CrV$_{2}$WN$_{4}$ [P$\bar{6}$m2] (+3% uniaxial strain parallel to [0001]) was studied in PET-OMat-S (machine-learned potential), where its elastic strain energy equals 18.61 meV per atom and its axial stress under uniaxial loading (tensile positive) equals 21.75 GPa.
Pt$_{2}$CuAl [P2/m] (-2% uniaxial strain parallel to [001]) was studied in r²SCAN, where its first-shell Pt bond distance (max.) equals 2.937 angstrom and its mean lateral strain ε$_{lat}$ equals 1.052 %.
YZnAl [P63/mmc] (-1.2% biaxial strain in the (0001) plane) was studied in SevenNet-0 (machine-learned potential), where its V/N equals 21 Å^3/atom.
Within LDA, S (sulphur) [C2/m] (P = 8 GPa) is found to have a calculated band-gap energy of 0.0 eV. Measurements on S (orthorhombic, Fddd) at ambient pressure find a band gap of 2.6 eV.
Within PET-OMat-S (machine-learned potential), Al$_{4}$N$_{3}$P [R3m] is found to have a V/N of 13 Å^3/atom.
SnTiVN$_{4}$ [Cmc2$_{1}$] was studied in PET-OMat-S (machine-learned potential) (remark: without LO-TO splitting), where its highest Γ-point phonon frequency equals 658 1/cm.
Ba$_{2}$Sr$_{2}$SnS$_{5}$ [P1] (ordered, space group P1, 56% unlike pairs) was studied in r²SCAN, where its calculated band-gap energy equals 1.9 eV.
Within WC, ZnAlSbSe [R3m] (remark: without LO-TO splitting) is found to have a highest Γ-point phonon frequency of 345 1/cm.
Within LDA, Ag2TiWO6 [R3] (on the lattice of Ag2HfWO6) is found to have a calculated band-gap energy of 1.9 eV.
Within HSE06, Na2WBr6 [Fm-3m] is found to have an E$_{form}$ of -0.9 eV per atom.
Within Hartree-Fock, LiIrSi2O6 [R3] is found to have a V/N of 9 Å^3/atom.
Within AM05+SOC, Mn$_{7}$Ga [I4/mmm] is found to have a calculated band-gap energy of 0.0 eV.
Within rev-vdW-DF2, VSn$_{2}$Pt$_{2}$S$_{10}$ [P$\bar{3}$m1] is found to have a V/N of 20 Å^3/atom.
Within r²SCAN, CaCuFeGe2 [I-4m2] (-1.2% biaxial strain in the (001) plane) (remark: not the ground state) is found to have a density of electronic states g(E) within roughly 0.2 eV on either side of the Fermi level of 0.522 states/eV per atom, a spin polarization P close to the Fermi level of -34.76 % and a largest on-site spin moment of 2.837 μB.
CdSc2Zr [P4/mmm] (+1.5% biaxial strain in the (001) plane) was studied in r²SCAN, where its calculated band-gap energy equals 0.0 eV.
IrCoNi$_{4}$Al$_{6}$ [I4mm] was studied in PBEsol, where its calculated band-gap energy equals 0.0 eV.
Within PET-MAD-S 1.6 (machine-learned potential), InAlO$_{3}$ [R3c] (-0.5% isotropic strain within the (0001) plane) is found to have a V/N of 10 Å^3/atom.
Within OFR2, Y$_{2}$InGa$_{2}$As$_{5}$ [I4mm] is found to have a density of electronic states g(E) within roughly 0.2 eV on either side of the Fermi level of 0.329 states/eV per atom.
La$_{2}$Rh$_{3}$Ag [R$\bar{3}$m] was studied in HSE06, where its B$_{0}$ equals 123 GPa.
Within HSE06, Ti$_{2}$ScN [R3m] (in the unit cell of Ti$_{2}$InN) is found to have a density of electronic states g(E) within roughly 0.2 eV on either side of the Fermi level of 0.523 states/eV per atom and a mean Fermi speed of 3.256 10⁵ m/s.
Sn4Si7C [P3m1] was studied in r²SCAN, where its E$_{form}$ equals 0.4 eV per atom.
Pd$_{2}$Zn$_{3}$ [P$\bar{3}$m1] (+3% equibiaxial strain in (0001), other strain components zero) was studied in PBEsol, where its density of electronic states g(E) within roughly 0.2 eV on either side of the Fermi level equals 0.374 states/eV per atom, its elastic strain energy equals 19.65 meV per atom and its average of the two in-plane principal stresses (tension taken as positive) equals 6.878 GPa.
Within r²SCAN, Be2AlGaSi2N6 [P1] is found to have a calculated band-gap energy of 5.2 eV.
MgCu$_{7}$S$_{5}$Se$_{3}$ [P3m1] was studied in SOGGA, where its V/N equals 18 Å^3/atom.
PbCd$_{2}$ZnSe$_{4}$ [Cm] (+1.6% equibiaxial strain in (010), other strain components zero) was studied in MACE-MPA-0 (machine-learned potential), where its elastic strain energy equals 3.852 meV per atom and its average of the two in-plane principal stresses (tension taken as positive) equals 1.226 GPa.
Within HSE06+D3, C$_{8}$H$_{8}$O$_{2}$S$_{2}$ [P$\bar{1}$] (remark: doubtful) is found to have a hole eff. mass (directional harmonic avg.) of 3.198 m_e.
Within optPBE-vdW, CsK2Cr3Te6 [C2/m] (spins alternating (100) planes) (remark: doubtful: it includes the strain energy of another functional's geometry) is found to have a ΔE vs. ferromagnetic start of 72.00 meV per Cr atom.
Within LDA, SnBrI [Pnma] is found to have an electron effective mass m* of 0.39 m_e.
Within PBEsol, Co2PdAl4 [Imm2] (remark: without LO-TO splitting) is found to have a highest Γ-point phonon frequency of 401 1/cm.
Ta$_{3}$Mo$_{4}$ [I4/mmm] was studied in PBEsol, where its E$_{form}$ equals -0.2 eV per atom.
La2Au3Al4Ge [P-4m2] (-2% uniaxial strain along [100]) was studied in PBEsol, where its V/N equals 20 Å^3/atom.
Rb$_{2}$LiNF$_{6}$ [Fm$\bar{3}$m] was studied in WC, where its calculated E$_{g}$^dir equals 3.038 eV.